DFT results

HSE06 run on Mn3V (Pm-3m) finished: lowest optical phonon at the zone centre (negative if imaginary) = 193.5 cm⁻¹
PET-OMAD-S (machine-learned potential) run on L12 NbRu3 (Pm-3m), +2% uniaxial strain along [001], other dimensions held finished: lowest optical phonon at the zone centre (negative if imaginary) = 138.1 cm⁻¹
PET-MAD-S 1.6 (machine-learned potential) run on GaRuSr2 (R3m), biaxially strained by -1.5% in the (0001) plane finished: lowest optical phonon at the zone centre (negative if imaginary) = 72.93 cm⁻¹
r2SCAN run on LiSrRhF6 (P312) finished: lowest optical phonon at the zone centre (negative if imaginary) = 93.98 cm⁻¹, mean electronic relative permittivity = 2.363, long-wavelength refractive index (mean over directions) = 1.537, birefringence (extraordinary less ordinary index) = -0.011
SevenNet-0 (machine-learned potential) run on trichromium silicide (Fm-3m), uniaxial ε_[001] = +1.6%, ε⊥ = 0 finished: lowest optical phonon at the zone centre (negative if imaginary) = -44.11 cm⁻¹
PET-MAD-S 1.6 (machine-learned potential) run on Cl2Fr2K2O (I4/mmm) finished: lowest optical phonon at the zone centre (negative if imaginary) = 40.63 cm⁻¹
HSE06+D3(BJ) run on 2H-niobium disulfide, [11-20] axis strained uniaxially by +2% finished: lowest optical phonon at the zone centre (negative if imaginary) = 44.62 cm⁻¹
r2SCAN run on MnPtZr (P4/nmm) (remark: not the ground state) finished: lowest optical phonon at the zone centre (negative if imaginary) = 74.43 cm⁻¹
PBEsol run on ordered InP0.5Sb0.5 (R3m) finished: lowest optical phonon at the zone centre (negative if imaginary) = 38.72 cm⁻¹
PBEsol run on InBiTa2O8 (P-1), +0.8% biaxial strain in the (001) plane finished: lowest optical phonon at the zone centre (negative if imaginary) = 51.53 cm⁻¹
SevenNet-l3i5+D3(BJ) (machine-learned potential) run on ordered Cs0.5Rb0.5PF4 (C2) finished: lowest optical phonon at the zone centre (negative if imaginary) = 39.67 cm⁻¹
PBEsol run on CrW2CN2 (C2), at 5 GPa finished: lowest optical phonon at the zone centre (negative if imaginary) = 215.3 cm⁻¹